Q: What does r2SCAN meta-GGA give for ScLuAs2O8 (I-4m2, #119) (+3% shear strain between [001] and [100])?
A: The energy relative to the unstrained structure is 2.693 meV per atom and the σ_shear is 2.380 GPa.

Q: What does MACE-MPA-0 (machine-learned potential) give for Ruddlesden-Popper Ba2SnO4 (I4/mmm) (+2% uniaxial strain along [110], other dimensions held)?
A: The energy relative to the unstrained structure is 3.257 meV per atom and the applied uniaxial stress (σ > 0 for tension) is 2.973 GPa.

Q: What does DFT (PBEsol) give for Sn3GeSi6 (R3m, #160) (+3.38% shear strain between [0001] and [11-20])?
A: The energy relative to the unstrained structure is 3.179 meV per atom and the σ_shear is 1.244 GPa.

Task: estimate the DFT (PBEsol) result for Mg2ZnAs2 (P3m1) (-2.25% biaxial strain in the (0001) plane, other dimensions held).
Answer: energy relative to the unstrained structure 11.15 meV per atom and mean biaxial stress (tension positive) -4.126 GPa

Task: estimate the SevenNet-l3i5 (machine-learned potential) result for Zn2IrSr (R3m, #160) (-1.5% biaxial strain in the (0001) plane).
Answer: energy relative to the unstrained structure 6.314 meV per atom and mean biaxial stress (tension positive) -2.987 GPa

Q: What does vdW-DF give for RhLiNa2Cl6 (R3, #146) (+1.6% uniaxial strain along [0001], other dimensions held)?
A: The energy relative to the unstrained structure is 0.507 meV per atom and the applied uniaxial stress (σ > 0 for tension) is 0.403 GPa.

Task: estimate the PET-OMat-S (machine-learned potential) result for alpha-gallium(III) oxide (+4.5% uniaxial strain along [1-100]).
Answer: energy relative to the unstrained structure 14.48 meV per atom and applied uniaxial stress (σ > 0 for tension) 9.783 GPa

Task: estimate the DFT-LDA result for Ti2HgZnO6 (R3, #146) (+2.4% uniaxial strain along [0001], other dimensions held).
Answer: energy relative to the unstrained structure 4.140 meV per atom and applied uniaxial stress (σ > 0 for tension) 4.995 GPa

Q: What does DFT (PBEsol) give for AlIn2P2As (P3m1, #156) (+0.5% biaxial strain in the (0001) plane)?
A: The energy relative to the unstrained structure is 0.541 meV per atom and the mean biaxial stress (tension positive) is 0.710 GPa.

Task: estimate the rVV10 result for GaAlMg3Se6 (R3m, #160) (+1.5% uniaxial strain along [1-100]).
Answer: energy relative to the unstrained structure 0.752 meV per atom and applied uniaxial stress (σ > 0 for tension) 0.639 GPa

Task: estimate the r2SCAN meta-GGA result for CdZnSSe (Cm, #8) (-0.5% biaxial strain in the (001) plane).
Answer: energy relative to the unstrained structure 0.313 meV per atom and mean biaxial stress (tension positive) -0.423 GPa

Q: What does HSE06 hybrid DFT give for Sn3GeSi (R3m, #160) (+3.6% shear strain between [1-100] and [0001])?
A: The energy relative to the unstrained structure is 3.794 meV per atom and the σ_shear is 1.136 GPa.

Task: estimate the PET-MAD-S 1.6 (machine-learned potential) result for CdPb3S2Se2 (R3m, #160) (+3.6% shear strain between [11-20] and [1-100]).
Answer: energy relative to the unstrained structure 1.635 meV per atom and σ_shear 0.553 GPa

Q: What does r2SCAN meta-GGA give for CdSiN2 (I-42d, #122) (+2.4% biaxial strain in the (001) plane, other dimensions held)?
A: The energy relative to the unstrained structure is 17.38 meV per atom and the mean biaxial stress (tension positive) is 9.342 GPa.

Q: What does r2SCAN meta-GGA give for chalcopyrite ZnSnP2 (I-42d) (+2.4% biaxial strain in the (100) plane)?
A: The energy relative to the unstrained structure is 8.873 meV per atom and the mean biaxial stress (tension positive) is 2.546 GPa.

Task: estimate the PET-MAD-S 1.6 (machine-learned potential) result for Ti2Rh (I4/mmm) (+1% biaxial strain in the (100) plane).
Answer: energy relative to the unstrained structure 2.246 meV per atom and mean biaxial stress (tension positive) 2.237 GPa

Q: What does r2SCAN+D3(BJ) give for InTaO4 (C2/m) (+1.5% uniaxial strain along [010])?
A: The energy relative to the unstrained structure is 2.302 meV per atom and the applied uniaxial stress (σ > 0 for tension) is 3.464 GPa.

Task: estimate the GFN1-xTB (tight binding) result for α-titanium (P63/mmc, #194) (+1% uniaxial strain along [0001]).
Answer: energy relative to the unstrained structure 1.330 meV per atom and applied uniaxial stress (σ > 0 for tension) 1.656 GPa

Q: What does r2SCAN meta-GGA give for Ca2Cs4Te3S (Cm, #8) (+4.5% shear strain between [001] and [010])?
A: The energy relative to the unstrained structure is 0.895 meV per atom and the σ_shear is 0.170 GPa.

Task: estimate the optB88-vdW result for Ga3In2P2As3 (Imm2, #44) (+1% biaxial strain in the (001) plane).
Answer: energy relative to the unstrained structure 1.411 meV per atom and mean biaxial stress (tension positive) 0.869 GPa

Q: What does DFT (PBEsol) give for B2NP (P-4m2) (+2.4% biaxial strain in the (110) plane)?
A: The energy relative to the unstrained structure is 15.85 meV per atom and the mean biaxial stress (tension positive) is 12.07 GPa.

Task: estimate the r2SCAN+D4 result for cubic gallium antimonide (-1.5% biaxial strain in the (110) plane).
Answer: energy relative to the unstrained structure 4.953 meV per atom and mean biaxial stress (tension positive) -1.889 GPa

Q: What does Stillinger-Weber (force field) give for Zn5S3SeTe (R3m, #160) (+1.5% biaxial strain in the (10-10) plane)?
A: The energy relative to the unstrained structure is 4.442 meV per atom and the mean biaxial stress (tension positive) is 2.047 GPa.

Task: estimate the DFT-LDA result for Li2O (Fm-3m) (-4.5% biaxial strain in the (110) plane).
Answer: energy relative to the unstrained structure 23.33 meV per atom and mean biaxial stress (tension positive) -11.81 GPa

Task: estimate the WC result for ZnBeSe2 (P3m1, #156) (-4.5% uniaxial strain along [0001], other dimensions held).
Answer: energy relative to the unstrained structure 21.64 meV per atom and applied uniaxial stress (σ > 0 for tension) -7.727 GPa

Task: estimate the r2SCAN meta-GGA result for In2BNP2 (Cm, #8) (-2.25% uniaxial strain along [001]).
Answer: energy relative to the unstrained structure 3.272 meV per atom and applied uniaxial stress (σ > 0 for tension) -2.686 GPa

Q: What does r2SCAN meta-GGA give for InGa3PSb3 (P3m1) (+1% uniaxial strain along [0001])?
A: The energy relative to the unstrained structure is 0.998 meV per atom and the applied uniaxial stress (σ > 0 for tension) is 1.139 GPa.

Task: estimate the Tersoff (force field) result for Ge3Si (P3m1, #156) (+1% biaxial strain in the (0001) plane).
Answer: energy relative to the unstrained structure 2.589 meV per atom and mean biaxial stress (tension positive) 1.861 GPa

Q: What does MACE-MPA-0 (machine-learned potential) give for NiAs-type IrSn (P63/mmc) (+0.5% biaxial strain in the (11-20) plane)?
A: The energy relative to the unstrained structure is 0.643 meV per atom and the mean biaxial stress (tension positive) is 1.024 GPa.

Q: What does EAM (force field) give for CoNiCuAl3 (P3m1) (+1.6% biaxial strain in the (11-20) plane)?
A: The energy relative to the unstrained structure is 2.765 meV per atom and the mean biaxial stress (tension positive) is 1.903 GPa.

Task: estimate the SCAN result for marcasite-type ruthenium dinitride (+1.5% uniaxial strain along [001]).
Answer: energy relative to the unstrained structure 2.116 meV per atom and applied uniaxial stress (σ > 0 for tension) 5.482 GPa

Task: estimate the CHGNet 0.3.0 (machine-learned potential) result for In2O3 (Pbcn) (+0.75% uniaxial strain along [010]).
Answer: energy relative to the unstrained structure 0.307 meV per atom and applied uniaxial stress (σ > 0 for tension) 1.037 GPa